First-principles data

When the (100) surface of orthorhombic Co$_2$Si (dicobalt silicide) in Pnma (9.8 Å film) is calculated with PBE, the E$_{surf}$ is 2.32 J/m2.
Experimentally, ZrO2 (amorphous) has a mean surface energy of 0.5 J/m² (surface in air, drop solution calorimetry). When the (110) surface of anatase-type zirconium dioxide in I4$_1$/amd (5.7 Å film) is calculated with PBE, the E$_{surf}$ is 1.28 J/m2.
We ran PET-MAD-S 1.6 (machine-learned potential) on the (11-20) surface of rhombohedral InKS$_2$ in R-3m (5.8 Å film) and found that its E$_{surf}$ is 0.47 J/m2.
When the (10-10) surface of hexagonal CdMg$_{10}$Pb in P-62m (14.3 Å film) is calculated with MACE-MPA-0 (machine-learned potential), the E$_{surf}$ is 0.65 J/m2.